According to optB88-vdW//r2SCAN+rVV10, the reaction Ru(EtCp)2 → C14H17Ru* + H* (by C-H scission; Ru(EtCp)2 = bis(ethylcyclopentadienyl)ruthenium) at a full inhibitor layer of (diethylamino)trimethylsilane (bound by SiMe3(NEt2) → SiC7H18N* + ½ H2; 1.9 per nm²) on bare ruthenium(0001) (1.57 nm² supercell) (remark: not checked against measurements; the inhibitors move aside, over an unknown barrier) has a saddle-point energy relative to the isolated reactants of 0.53 eV, an activation barrier from the adsorbed state of 1.34 eV, a shift of the transition-state energy by the inhibitor, inhibited less uninhibited surface, each at its best site of 2.21 eV and a reaction energy to the adsorbed products, relative to the separated reactants of -0.18 eV.
According to optB88-vdW//r2SCAN+rVV10, the reaction Mo(CO)6 → Mo(CO)5* + CO* at a full inhibitor layer of butanethiol (bound by BuSH → C4H9S* + ½ H2; 5.6 per nm²), less one molecule per cell, on pristine TiN(100) (1.78 nm² supercell) (remark: not checked against measurements; a structure isn't fully relaxed; from a constrained structure, not a true saddle; the reference layer relaxed to a lower form) has a saddle-point energy relative to the isolated reactants of 2.17 eV, an activation barrier from the adsorbed state of 2.73 eV and a shift of the transition-state energy by the inhibitor, inhibited less uninhibited surface, each at its best site of 2.99 eV.
According to rev-vdW-DF2//r2SCAN+rVV10, the reaction Ru(EtCp)2 → Ru(EtCp)* + EtCp* (Ru(EtCp)2 = bis(ethylcyclopentadienyl)ruthenium) at a full inhibitor layer of butylsilane (bound by SiH3(nBu) → SiC4H11* + ½ H2; 6.1 per nm²), less one molecule per cell, on bare copper(111) (1.48 nm² supercell) (remark: not checked against measurements; a surface atom is drawn up, over an unknown barrier; from a constrained structure, not a true saddle; its electronic state is in doubt) has a saddle-point energy relative to the isolated reactants of 4.45 eV and an activation barrier from the adsorbed state of 5.20 eV.
According to optB88-vdW//r2SCAN+rVV10, the reaction [C6H5S]* + HfCl4 → Cl* + [C6H5S]HfCl3* at a full inhibitor layer of benzenethiol (bound by PhSH → C6H5S* + ½ H2; 2.0 per nm²), less one molecule per cell, on bare tungsten(110) (1.48 nm² supercell) (remark: not checked against measurements; a higher saddle may lie on the way) has a saddle-point energy relative to the isolated reactants of -2.06 eV and an activation barrier from the adsorbed state of 0.77 eV.
According to ωB97M-V//r2SCAN+rVV10, the reaction O-[C3H9Si]* + HfCl4 → O-HfCl3* + [C3H9Si]Cl at a full inhibitor layer of (dimethylamino)trimethylsilane (bound by SiMe3(NMe2) + H* → SiC3H9* + C2H7N; 3.1 per nm²), less one molecule per cell, on hydroxyl-covered (-111) face of monoclinic-phase HfO2 with 2.3 singly coordinated and 2.3 bridging OH species per nm² (1.31 nm² supercell) (remark: not checked against measurements; the reference layer relaxed to a lower form) has a saddle-point energy relative to the isolated reactants of -1.23 eV, an activation barrier from the adsorbed state of 1.52 eV, a reaction energy to the adsorbed products, relative to the separated reactants of -1.97 eV and a ΔE, separated reactants → separated products of -1.32 eV.
At the HSE06-D3(BJ)//r2SCAN+rVV10 level, the reaction CCTBA → Co2(CO)5(C6H10)* + CO (CCTBA = dicobalt hexacarbonyl tert-butylacetylene) at a full inhibitor layer of (dimethylamino)trimethylsilane (bound by SiMe3(NMe2) + H* → SiC3H9* + C2H7N; 2.8 per nm²) on amorphous SiO2 film surface with an areal OH density of 4.1/nm² (1.45 nm² supercell) (remark: not checked against measurements; from a constrained structure, not a true saddle; its electronic state is in doubt; one patch of a glass that a learned potential made; the slab has a lower form) shows a saddle-point energy relative to the isolated reactants of 3.41 eV, an activation barrier from the adsorbed state of 4.08 eV and a shift of the transition-state energy by the inhibitor, inhibited less uninhibited surface, each at its best site of 3.05 eV.